Calculated properties

Formula, Case, Functional, Remark, ⁹⁹Tc principal hyperfine coupling constant of smallest magnitude [MHz], ⁹⁹Tc principal hyperfine coupling constant of intermediate magnitude [MHz], Principal value of A(⁹⁹Tc) largest in magnitude [MHz], Core-polarization contribution to the ⁹⁹Tc isotropic hyperfine coupling [MHz]
monoclinic zirconium(IV) oxide, "point defect Tc_Zr, charge 0, spin 3/2, about C1 symmetry, nucleus: Tc with 6 O at 1.94 to 2.16 Å, part of the defect and with the most spin", DFT-HSE06, "transition-metal guests' couplings missed their lab check; the orbital term is left out, and may be large", -325, -343, -354, -80.2